| Formula | Space group | Functional | Largest atomic moment [μB] | Magnetisation [T] | Size of the spin polarisation at Fermi level [%] |
|---|---|---|---|---|---|
| Ti₇Mn₈Sn₅ | I4̄m2 | r²SCAN | 3.54 | 0.55 | 25 |